{"formula": "Mn2Ni5Si", "sg": "Pbam", "xc": "r²SCAN", "lattice constant a [Å]": 4.966, "lattice constant b [Å]": 9.824, "lattice constant c [Å]": 3.705}
{"formula": "CoGaB2O6", "sg": "#148", "xc": "r²SCAN", "lattice constant a [Å]": 4.512, "lattice constant c [Å]": 13.95}
{"formula": "BaSr2CrF8", "sg": "P-1", "xc": "HSE06", "lattice constant a [Å]": 4.238, "lattice constant b [Å]": 5.831, "lattice constant c [Å]": 8.240, "density [g/cm³]": 4.247, "mean distance to the nearest neighbour [Å]": 2.251, "shortest distance between two atoms [Å]": 1.968}
{"formula": "Hg5Zn2Se7", "sg": "#1", "xc": "r²SCAN", "lattice constant a [Å]": 6.060, "lattice constant b [Å]": 7.363, "lattice constant c [Å]": 9.525}